First-principles data

We ran r2SCAN meta-GGA on Cs3F23Hg6Sn4 in C2/m and found that its calculated Kane parameter E_p for the transition across the lowest direct bandgap is 2.32 eV.